DFT results

CH3CH2OH on CO/Mo(110) at a precoverage of 10.7 CO/nm², lateral cell area: 1.12 nm² by r2SCAN+rVV10//rev-vdW-DF2 (remark: the same calculation in rev-vdW-DF2 missed its lab check on clean surfaces) → adsorption energy (negative if bound) -0.72 eV, change in adsorption energy from the clean surface (positive if weaker) 0.35 eV
HI adsorbed on F-precovered Rh(111) with 11.9 F atoms per nm², lateral cell area: 1.01 nm² by RPBE//rev-vdW-DF2 (remark: the same calculation in rev-vdW-DF2 missed its lab check on clean surfaces; an adsorbed state may be short-lived) → adsorption energy (negative if bound) 0.63 eV, change in adsorption energy from the clean surface (positive if weaker) 0.78 eV